First-principles data

r2SCAN+rVV10 gives a surface W atom (bonded to 10 W, and to 2 C of the adsorbate; level with the adsorbate-free surface's top heavy atom) beside reacted W(CO)6 (split into C5O5W (on W) and CO (on W)) on clean W(110) (adsorbed at a surface density of 0.88 × 10¹⁴ per cm²) (remark: other products may be lower) a shortest bond length W-W of 2.67 Å, a longest bond length W-W of 3.32 Å, a shortest bond length W-C (to the adsorbate) of 2.09 Å and a longest bond length W-C (to the adsorbate) of 2.43 Å.